First-principles data

Within rev-vdW-DF2, the (11-20) surface of BaRh2Zn [R3m] (8.7 Å film) (remark: doubtful: it includes the strain energy of another functional's geometry) is found to have an E_surf of 1.32 J m-2.
Neutral Ge on the Fe site (Ge_Fe) in Co5 Fe1 Ge3 [P6_3/mcm] (36-atom supercell) was studied in DFT-r2SCAN, where its electronic density of states near the Fermi level (within about 0.4 eV) equals 0.664 states/eV per atom, its spin polarization ratio near the Fermi energy equals -52.15 %, its cell spin magnetic moment equals 27.34 Bohr magnetons and its maximum local spin moment equals 2.775 Bohr magnetons.
Within HISS, the (110) facet of Ca4 Ga2 N1 [I4_1/amd] (film thickness 8.4 Å) is found to have a work function φ of 2.62 eV.
Within DFT-PBEsol, a neutral Ga monovacancy (V_Ga) (site 1 of 2) in Al1 Ga3 P2 Sb2 [Amm2] (32-atom supercell) is found to have a theoretical energy gap between occupied and unoccupied states of 0.000 eV.
Within DFT (LDA), a neutral vanadium monovacancy (v_V) (site 4 of 8) in Co1 Ir1 Si2 V2 [Pm] (relative to the pure elements, supercell of 48 atoms) (remark: doubtful: it includes the strain energy of another functional's geometry) is found to have an E_f of 3.28 eV.
Within DFT-r2SCAN, the (110) facet of Pd4 Pt5 Ru1 [P4/mmm] (film thickness 7.7 Å) is found to have a ⟨d_NN⟩ of 2.678 Å, a slab thickness d between the centres of the outermost atoms of 5.924 Å and a separation of the closest pair of atoms of 2.576 Å.
Within DFT-HSE06, Cl2 O2 Pb2 Zn1 [C2/m] is found to have a theoretical E_g (direct) of 3.650 eV.
The (10-10) surface of Ca3PtAl3Sn2 [P-62m] (12.5 Å film) was studied in DFT-r2SCAN, where its electronic density of states near the Fermi level (within about 0.2 eV) equals 0.456 states/eV per atom.